First-principles data

Calculations on W2VC3 (Cm) with r2SCAN meta-GGA yield a mean distance between the vanadium site and the 6 closest atoms of 2.163 Å. With r2SCAN meta-GGA, we obtain for TaV2CN2 (Cm) a mean distance between the vanadium site and the 6 closest atoms of 2.121 Å. With r2SCAN+D3(BJ), we obtain for W2VS5Te (Cm) a mean distance between the vanadium site and the 6 closest atoms of 2.420 Å. With r2SCAN meta-GGA, we obtain for HfNbV2C4 (P2/m) a mean distance between the vanadium site and the 6 closest atoms of 2.129 Å. With r2SCAN+rVV10, we obtain for ZrVSe2Te2 (P2/m) a mean distance between the vanadium site and the 6 closest atoms of 2.692 Å. Calculations on V4CN3 (P2/m) with r2SCAN meta-GGA yield a mean distance between the vanadium site and the 6 closest atoms of 2.052 Å. Calculations on Ta2VN3 (Cm) with r2SCAN meta-GGA yield a mean distance between the vanadium site and the 6 closest atoms of 2.165 Å. Calculations on V2S5 (C2/c) with r2SCAN meta-GGA yield a mean distance between the vanadium site and the 6 closest atoms of 2.433 Å. Calculations on ordered VSe0.75S1.25 (Cm) with rVV10 yield a mean distance between the vanadium site and the 6 closest atoms of 2.429 Å.